Computed values

The band of the N-H stretch of weakly hydrogen-bonded NH bonded to two Si (one mode per cell) at the reacting site before the step N-H* + Ru(EtCp)(dmpd) → N-Ru(EtCp)* + Hdmpd (dmpd = 2,4-dimethylpentadienyl) on β-Si3N4(0001) functionalized with NH2 at 6.0/nm² and NH at 6.0/nm² (computational cell 1.5 nm² in area) was studied in PBEsol (remark: such values missed their lab check in r2SCAN+rVV10), where its harmonic vibrational frequency equals 3162 cm-1.